{"formula": "Sn2MgO3 (tin magnesium oxide)", "sg": "Pmn2_1, orthorhombic", "case": "(001)-plane biaxial strain: +1%", "xc": "DFT-r2SCAN", "lattice parameter along the a axis [Å]": 3.364, "lattice constant b [Å]": 4.885, "cell parameter along the c axis [Å]": 14.14, "D_calc [g/cm3]": 4.428, "avg. NN distance r_NN [Å]": 1.993, "minimum first-shell coordination distance d_min of Mg [Å]": 1.911}
{"formula": "SrCu3Sn4O12", "sg": "Im-3", "xc": "MACE-MPA-0 (machine-learned potential)", "average volume per atom [Å3/atom]": 11.8}
{"formula": "Rh-In compound RhIn3", "sg": "Pnma, orthorhombic", "xc": "DFT-r2SCAN", "heat of formation [eV/atom]": -0.36}
{"formula": "Cd2Hg3S2Se3", "sg": "Cm, monoclinic", "case": "(100)-plane biaxial strain: -1.2%", "xc": "DFT-r2SCAN", "lattice parameter along the a axis [Å]": 14.26, "lattice constant b [Å]": 4.245, "cell parameter along the c axis [Å]": 10.38, "D_calc [g/cm3]": 6.779, "avg. NN distance r_NN [Å]": 2.588, "minimum first-shell coordination distance d_min of S [Å]": 2.540}
{"formula": "Ca2TaO3 (calcium tantalum oxide)", "sg": "Immm, orthorhombic", "case": "at a pressure of 4 GPa", "xc": "DFT-PBEsol", "D(E) averaged from about 0.2 eV below to about 0.2 eV above E_F [states/eV per atom]": 0.371}
{"formula": "HgMg4Se2Te3", "sg": "R3m", "xc": "DFT-HSE06", "calculated minimum direct band gap [eV]": 1.586}
{"formula": "NaLi2LaBi2", "sg": "P-3m1", "xc": "DFT-PBEsol", "minimum optical phonon frequency ω_min at the Γ point (imaginary modes negative) [cm^-1]": 66.57}
{"formula": "Pt3ZrO (platinum zirconium oxide)", "sg": "Pm-3m, cubic", "xc": "MACE-MPA-0 (machine-learned potential)", "remark": "without LO-TO splitting", "maximum zone-center phonon frequency (no LO-TO splitting) [cm^-1]": 282}
{"formula": "Hf2MoSe3Te3", "sg": "P3m1, trigonal", "xc": "DFT (LDA)", "heat of formation [eV/atom]": -0.83}
{"formula": "PtSeTe", "case": "isolated sheet", "xc": "r2SCAN+rVV10", "lattice parameter along the a axis [Å]": 3.849, "avg. NN distance r_NN [Å]": 2.595, "z_max − z_min of the atomic positions [Å]": 8.779}
{"formula": "C26H12S8", "sg": "P-1, triclinic", "xc": "HSE12", "remark": "doubtful", "average electron effective mass [m_e]": 2.98}
{"formula": "Ca2CrAs3 (calcium chromium arsenide)", "sg": "P-1, triclinic", "xc": "DFT-PBEsol", "remark": "without LO-TO splitting", "maximum zone-center phonon frequency (no LO-TO splitting) [cm^-1]": 359}